Calculated properties

## Y2InN3 (I4/mmm), neutral In interstitial, 30-atom cell
DFT-PBEsol results
max. displacement of host atoms: 1.160 angstrom

## F6KRbRh (F-43m), neutral interstitial F, 36-atom simulation cell
DFT-PBEsol results
max. displacement of host atoms: 0.551 angstrom